Computed values

GGA-PBE predicts that WMo2Ge4Si2(001) [C2/m, No. 12] (18.7 Å thick film) has a workfunction of 4.41 eV.